First-principles data

cubic Y2O3 [Ia-3], Ag on Y's site, on the 8a site with 6 O neighbours at a mean 2.28 Å | DFT-r2SCAN (remark: this charge state isn't settled) | net atomic charge of Ag from Bader analysis, defect charge state 0 1.14 e